DFT results

When SnGeO2 (P4mm) is calculated with vdW-DF-C09, the energy relative to the P4/nmm order is 4.201 meV/atom.

We ran MACE-MPA-0 (machine-learned potential) on Ca2TeSe (P4mm) (P4mm order with 33% unlike pairs) and found that its energy relative to the P4/nmm order is 4.119 meV/atom.

We ran GFN1-xTB (tight binding) on Ag2IBr (P4/mmm) and found that its energy relative to the P4/nmm order is -6.676 meV/atom.

We ran MS2 on gold gallium telluride (AuGaTe2) (P4/mmm) (P4/mmm order with 50% unlike pairs) (remark: doubtful: it includes the strain energy of another functional's geometry) and found that its energy relative to the P4/nmm order is -2.172 meV/atom.